{"compound": "SiH2I2* → SiH2I* + I* on Co/Si-terminated CoSi(100) with 4.3 preadsorbed PF3 per nm²", "system": "1.17 nm² cell", "method": "optB88-vdW//rev-vdW-DF2", "remark": "the same calculation in rev-vdW-DF2 missed its lab check on clean surfaces' barriers; only an estimate, as no saddle converged", "forward activation barrier from the adsorbed reactant [eV]": 1.41, "reverse reaction barrier with respect to separately adsorbed products [eV]": 2.09, "ETS − E(gas-phase reactant) [eV]": 0.35}
{"compound": "the reaction Al(CH3)2Cl2* → Al(CH3)Cl2* + CH3* on Al/Ru-terminated RuAl(110)", "method": "rev-vdW-DF2", "remark": "this method missed its lab check; a bond is so stretched that an adsorbate may be little more than its pieces; further bonds break past the saddle", "forward activation barrier from the adsorbed reactant [eV]": 0.06}